* a free-standing (011) film of 12 cation layers cut from polar orthorhombic (Pca21) ZrO2, polar axis c, 1×2 cell, with 1 × (O²⁻ added on the positive face and O²⁻ taken off on the negative face) per 76 Å² cell: one-shot HSE06 on r2SCAN+rVV10 orbitals and geometries (remark: not checked against measurements) specific surface energy (mean of both faces) 1.47 J/m^2, E_rel (reference: bulk monoclinic P21/c) 351.4 meV per cation, total energy of the corresponding bulk phase relative to the bulk m-phase (P21/c) 62.4 meV per cation
* excess Ca atom dissolved in fluorosilicate glass (SiOF) at 7% F, charge state q = +2, electron chemical potential at midgap, average over the cells' most stable sites: DD-PBE0 on r2SCAN geometries (remark: not checked against measurements; the glass is a bond-switching model) incorporation energy relative to an isolated Ca atom -4.99 eV
* wz-AlN with Sc on 50% of all cation sites, ordered into alternate cation layers along c, Al24Sc24N48 supercell, zero stress: HSE06 (remark: the same calculation in r2SCAN+rVV10 missed its lab check; functionals disagree widely) electromechanical coupling factor kt² 15.2 %
* InGaZnO4 (P2/m), Hf on In's site next to interstitial O, with its cations ordered, in its lowest form at each charge: DD-r2SCAN (remark: not checked against measurements) lowest diagonal component of the elastic dipole tensor in its principal axes, for charge state +1 and a Fermi level at the valence band edge (positive if it swells the crystal) 5.0 eV, elastic dipole P_mid (intermediate eigenvalue, positive for outward expansion of the crystal), charge +1, EF = VBM 7.4 eV, highest elastic dipole principal value for the defect with charge +1, Fermi level at the top of the valence band (expansion positive) 20.8 eV